DFT results

At the HSE06 level, AsGa₅P₄ (R3m) shows a calculated band gap Eg of 2.03 eV. Measurements on GaP0.8As0.2 (alloy, F-43m) find a band gap of 2.06 eV (polycrystal, indirect, photovoltaic and luminescence).

At the r2SCAN50 level, tetragonal zircon bismuth orthovanadate (+4.5% uniaxial strain along [001], other dimensions held) shows a calculated band gap Eg of 6.79 eV.

According to r2SCAN, Cu₄LiZr (F4̄3m) (+4.5% shear strain between [110] and [001]) has a calculated band gap Eg of 0.00 eV.

According to PBEsol0, InVO4 (Cmcm) has a calculated band gap Eg of 5.38 eV.

At the WC level, Cl₄I₂Rb₂Te (I4/m) shows a calculated band gap Eg of 1.99 eV.

At the LAK level, CGe₃ (P4̄m2) shows a calculated band gap Eg of 0.00 eV.

At the PBEsol level, Ge₂HfMo (Imm2) shows a calculated band gap Eg of 0.00 eV.

At the HSE06 level, MgSc4C2S (P-6m2) shows a calculated band gap Eg of 0.00 eV.

According to HSEsol, Ag₃Sc₂Zr (P4/mmm) (on the lattice of Sc2ZrPd3) has a calculated band gap Eg of 0.00 eV.

At the DD-r2SCANH level, La₂MoN₆W (Pm) shows a calculated band gap Eg of 1.31 eV.

According to HSE06, LiAgAl2Se4 (I-42m) (+3.6% shear strain between [110] and [001]) has a calculated band gap Eg of 2.56 eV.

According to optB88-vdW, As₂In₅Sb₃ (R3m) has a calculated band gap Eg of 0.00 eV. In experiments on InAs0.4Sb0.6 (alloy, F-43m), the optical gap is 0.1 eV (298 K, approximate composition of gap minimum; may be raised by Moss-Burstein shift, optical absorption).

At the DD-r2SCANH level, lithium tetraiodoaluminate (I4̄) shows a calculated band gap Eg of 5.98 eV.

According to LDA, YHf2N3 (P-3m1) (+2% uniaxial strain along [0001]) has a calculated band gap Eg of 0.00 eV.

According to HSE06, Sc3Ni (Immm) has a calculated band gap Eg of 0.00 eV.

According to HSE06, CsLiCdS2 (P3m1) has a calculated band gap Eg of 2.49 eV.

According to r2SCAN+D3(BJ)-ATM, Nb₄W₅ (C2/m) has a calculated band gap Eg of 0.00 eV.

At the HSE06+D3(BJ) level, MoS₄Zr (Pm) (+1.5% biaxial strain in the (001) plane) shows a calculated band gap Eg of 0.00 eV.

At the HSE06 level, CGe₃Si₃Sn (Amm2) shows a calculated band gap Eg of 0.00 eV.

At the r2SCAN level, Cu₂Ni₄Sb₃Sn₃ (R32) shows a calculated band gap Eg of 0.00 eV.

At the r2SCANh level, CaH₄Mg₃P₄ (P2) shows a calculated band gap Eg of 2.52 eV.

According to r2SCAN, TaMo (Cmmm) has a calculated band gap Eg of 0.00 eV.

According to SG4, In₇Pd₅ (I4mm) has a calculated band gap Eg of 0.00 eV.

At the HSE06 level, CsI₄KPd (Pmmm) shows a calculated band gap Eg of 1.94 eV.

According to HSE06, Ba₂CdO₆W (I4/m) (at 6 GPa) has a calculated band gap Eg of 4.67 eV.

At the N12-SX level, C₈Lu (P6/mmm) (on the lattice of LaC8) shows a calculated band gap Eg of 0.00 eV.

At the r2SCAN+SOC level, AgCuInSc (F4̄3m) (+2% biaxial strain in the (001) plane, other dimensions held) shows a calculated band gap Eg of 0.00 eV.

At the HSE06 level, Br₂CaCdO₂Pb (Cm) shows a calculated band gap Eg of 3.90 eV.

According to PBEsol, AsGaN₂Sb₂ (P3m1) (on the lattice of In2GaN2As) has a calculated band gap Eg of 0.00 eV.

At the HSE06 level, KLi2CuO2 (I4/mmm) shows a calculated band gap Eg of 4.05 eV.

At the r2SCAN+rVV10 level, Br₆GeK₂Pb (R3) shows a calculated band gap Eg of 2.51 eV.

At the HISS level, Ba₃Pb₂S₈Sr (C2) (on the lattice of Ba3SrSn2S8) shows a calculated band gap Eg of 3.17 eV.